DFT results

r2SCAN+rVV10 with HSE06 band edges gives a tetragonal TaAs(103) contact to monoclinic Cu2SiSe3(010) (remark: this method failed a lab check: a barrier's change between two metals on one substrate) an electron Schottky barrier of 0.813 eV and a hole Schottky barrier of 0.601 eV. r2SCAN+rVV10 with HSE06 band edges predicts that a face-centered cubic Al(111) contact to cubic Na2Se(111) (remark: this method failed a lab check: a barrier's change between two metals on one substrate) has an electron Schottky barrier of 0.935 eV and a hole Schottky barrier of 2.01 eV.